First-principles data

Crystal	Case	Functional	Remark	Result
reaction N2H4* → 2 NH2* on Rh(211) precovered with 1.7 (MeCp) per nm²	supercell area of 1.78 nm²	r²SCAN+rVV10//rev-vdW-DF2	not checked against measurements; the layer has a lower arrangement that the search missed; the slab's lower magnetic state isn't used	energy of reaction with all species adsorbed separately -2.38 eV
4H-SiC(0001) surface with each topmost Si atom terminated by one H atom	etch step (*C)3Si• + Cl2(g) → (*C)3SiCl + Cl(g) (the dangling bond taking Cl from Cl2), cell area 0.98 nm²	HSE06-D3(BJ)//r²SCAN+rVV10	not checked against measurements; on the hexagonally stacked one of this polytype's two terraces; without the halogen atom's spin-orbit coupling	overall reaction energy (isolated reactants to isolated products) -2.34 eV
reaction Cu(CH3CH(CH2)CH3)* → Cu(CH3C(CH2)CH3)* + H* on Al/Cu-terminated η2-CuAl(001) (axes b < c < a)	-	rev-vdW-DF2	this method puts whole depositions too far uphill	energy of reaction with all species adsorbed separately 0.38 eV
amorphous silicon oxycarbide with 9% C and no H (modelled as Si42C10O64)	reaction Si-C + HBr → Si-Br + H-C of one molecule with one Si-C bond, lowest found in a search over such bonds	PBE0-D3(BJ) on r²SCAN+rVV10 geometries	the same calculation in r2SCAN+rVV10 missed its lab check on reaction energies; the glass is a bond-switching model	reaction energy relative to the gas-phase molecule and the pristine glass (negative = exothermic) -2.35 eV
(01-12) face of α-AlF3 after addition of one AlF3 formula unit	ligand transfer F* + Al(NMe2)3 → NMe2* + AlF(NMe2)2, which hands NMe2 to the added Al atom (originally bonded to 5 F), 1.92 nm² supercell	ωB97M-V//r²SCAN+rVV10	not checked against measurements; the product has a lower form	energy of the separated products relative to the most strongly bound state found 2.95 eV
Si(110), with one H on each top Si atom	etch step (*Si)(*SiH)Si(OH)2 + H2O(g) + NH3(g) → (*Si)Si(OH)3 + *SiH2 + NH3(g) (H2O breaking the Si-Si chain bond, with NH3 as the proton's relay; once the site has reacted with 1 H2O), 1.25 nm² cell	rev-vdW-DF2//r²SCAN+rVV10	not checked against measurements; other bonds change too	overall reaction energy (isolated reactants to isolated products) -0.21 eV; ΔE_rxn from isolated reactants to adsorbed products (before desorption) -0.34 eV; desorption energy of the gas-phase product 0.13 eV
the reaction HfCp2(NH)Cl2* → HfCp2(NH)Cl* + Cl* on Hf/N-terminated HfN(100)	-	optB88-vdW//rev-vdW-DF2	this method puts whole depositions too far uphill	energy of reaction with all species adsorbed separately -0.72 eV
reaction Ir(CH3C(O)CHC(CH2)O)(acac)2* → Ir(acac)2* + CH3C(O)CHC(CH2)O* on Ir(100)	acac: acetylacetonate	optB88-vdW//rev-vdW-DF2	this method puts whole depositions too far uphill	energy of reaction with all species adsorbed separately -1.02 eV
adsorbed SiH3Cl → adsorbed SiH2Cl + adsorbed H on Co/Si-terminated CoSi(100) bearing 0.6 iPr-dad ligands per nm²	1.56 nm² cell, iPr-dad: 1,4-diisopropyl-1,4-diazabutadiene	rev-vdW-DF2	not checked against measurements; it may split as it lands	energy of reaction with all species adsorbed separately -0.30 eV
bond-breaking step that turns adsorbed SiH3CH2CHCH2 into adsorbed SiH2CH2CHCH2 plus hydrogen adatom on Co/Si-terminated CoSi2(110)	-	r²SCAN+rVV10//rev-vdW-DF2	not checked against measurements	energy of reaction with all species adsorbed separately -1.22 eV
*CH3C(CH2)NC(CH3)NCH(CH2)CH2 → *CH2CH(CH2)NC(CH3)NC(CH2)CH2 + *H on NiAl(100) (Al-terminated)	-	rev-vdW-DF2	not checked against measurements	energy of reaction with all species adsorbed separately -0.52 eV
F elimination from adsorbed RuF5 to adsorbed RuF4 on Al-terminated RuAl(100) already carrying 11.2 F/nm²	supercell area of 1.07 nm²	rev-vdW-DF2	this method puts whole depositions too far uphill; the surface itself rearranges; the layer rearranges into a higher form than its reference, and a lower one may exist	energy of reaction with all species adsorbed separately -1.28 eV